Simulation summary

[MS-PBEl] Pt₄Se (P4̄2₁c) (remark: doubtful: the average over energy may be far from the value at the Fermi level itself, and can even change the other way): density of states within about 0.2 eV of the Fermi energy = 0.490 states/eV per atom
[MACE-MPA-0 (machine-learned potential)] Hf₆CoSe₂ (P6̄2m), ε_[11̄00] = +1.6%, uniaxial: mean atomic volume = 19.0 Å³/atom